crystal; space group; case; functional; remark; result
monoclinic ZrO2; P21/c; Tc on Zr's site, net spin 1 μB at charge -2 and 2 μB at charge -3; DD-r2SCAN; "the spin is unsure; a lower electronic state was found; one charge is never the lowest (negative U); one vibration describes it poorly; the host also self-traps holes; such values missed their lab check"; emission FWHM at 0 K for hole capture in charge state -3 0.42 eV
zinc-blende GaP; F-43m; Rh_{Ga} center, net spin 1 μB at charge +1 and 0 μB at charge 0; DD-r2SCAN; "the spin is unsure; a lower electronic state was found; such values missed their lab check"; emission FWHM at 0 K for hole capture in charge state 0 0.15 eV
the gas-phase dissociation Ti(NMe2)3(OSiH3)⁻ → Ti(NMe2)3⁻ + SiH3O; -; -; ωB97M-V//ωB97X-D3(BJ); "not checked against measurements; a ground state's spin is unsure"; dissociation energy D_0 5.85 eV
F-terminated β-Ga2O3(010) (11.6 F/nm²); -; reaction Ga(tfac)3* → Ga vacancy + Ga(tfac)3(g) (tfac = trifluoroacetylacetonate) at a top Ga atom (originally bonded to 3 F and 2 O), 1.37 nm² cell; rev-vdW-DF2//r2SCAN+rVV10; "not checked against measurements; a state may be metastable; crowded by its periodic images; the surface is metastable, as it has a lower form"; energy required for desorption of the etch product 2.67 eV
adsorbate-free Ag(111); -; reaction Ti(NMe2)4 → Ti(NMe2)3* + NMe2* (dissociative adsorption), 1.15 nm² cell; r2SCAN+rVV10; this method missed its lab check on barriers; "activation barrier from the adsorbed state 1.24 eV; TS energy vs. separated reactants 0.01 eV; activation energy for the back reaction 0.49 eV; overall activation energy, largest rise from any state to a later one 1.24 eV"
alpha-quartz GeO2; -; V_{Ge} center, net spin 1 μB at charge -1 and 0 μB at charge -2, in a metastable form at charge -1; DD-r2SCAN; "one charge is never the lowest (negative U); such values missed their lab check"; "reorganization energy in charge state -1, from the optimized geometry of charge state -2 2.42 eV; reorganization energy in charge state -2, from the optimized geometry of charge state -1 1.85 eV"
N-substituted m-phase Hf0.5Zr0.5O2 (P21/c) with an anion-site N fraction of 3.12% and a compensating O-vacancy fraction of 1.56%; -; clamped to the polar phase's (001) plane at -2% biaxial strain, in its own lowest orientation, one quasi-random Hf16Zr16O61N2 cell; HSE06 on r2SCAN+rVV10 geometries; not checked against measurements; computed electronic band gap (counting any defect levels) 4.90 eV
amorphous In-Ga oxide (In:Ga = 3:1); -; "O atom (bonded to 3 In; 3.79 Å from the defect) at an O vacancy (charge 0; the missing O was bonded to 4 In; nearest metals In at 1.8 Å, In at 2.0 Å, In at 2.4 Å, In at 2.6 Å and In at 3.3 Å)"; LAK on r2SCAN geometries; "such values missed their lab check; a learned potential made the glass; it may ionize in a larger cell"; ¹⁷O quadrupolar coupling constant C_Q 4.18 MHz